Computed values

| formula | case | functional | remark | result |
|---|---|---|---|---|
| hydroxylated anatase TiO2 (001) facet with 4.7 singly coordinated OH groups per nm² | surface Ti atom (bonded to 5 O, and to I of the adsorbate; 1.5 Å below the adsorbate-free surface's top heavy atom) beside reacted SiH2I2 (split into H2ISi (on O) and I (on Ti)), coverage = 0.78/nm2 | r²SCAN ΔSCF on r²SCAN+rVV10 geometries | its lab check passed, but had no case like this; the real surface's full reconstruction is left out; other products may be lower; less sure for a transition metal in a compound | Ti 2p3/2 core-level shift with respect to the substrate line -0.44 eV; Ti 2p3/2 core-level shift excluding final-state screening, relative to the same line of the substrate -0.27 eV; final-state contribution to the Ti 2p3/2 core-level shift relative to the substrate peak -0.17 eV |
| clean C54-TiSi2(001) | Ti atom (bonded to 4 O, and to 2 Si of the surface) of intact adsorbed Ti(OiPr)4, coverage = 0.64/nm2 | RPBE ΔSCF on r²SCAN+rVV10 geometries | not checked against measurements; the thin slab distorts; the surface is metastable, as it has a lower form; less sure for a transition metal in a compound | core-level Ti 2p3/2 binding-energy shift (relative to Ti bonded to 4 O in gaseous Ti(OiPr)4, after adding the adsorbate-free surface's work function) -3.10 eV |